Task: estimate the r2SCAN result for an O atom (bonded to 2 In and 1 Zn; 3.79 Å from the defect) at an O vacancy holding one H (charge -1; as H on metal; the missing O was bonded to 2 Ga and 2 Zn; nearest metals Zn at 1.3 Å, Zn at 1.6 Å, Ga at 2.3 Å, In at 2.8 Å and Ga at 3.2 Å) in amorphous InGaZnO4 quenched at 3 K/ps (remark: not checked against measurements; a learned potential made the glass; it may ionize in a larger cell; metals trap two of the electrons, and in HSE06 such forms are almost never as stable as charge +1; without the cell's charged background, about 0.2 eV higher per unit of positive charge; with the core hole its sign may differ).
Answer: initial-state O 1s binding-energy shift (relative to its element's mean in the defect-free film) -0.55 eV and initial-state O 1s binding-energy shift (relative to the same atom without the defect) -0.12 eV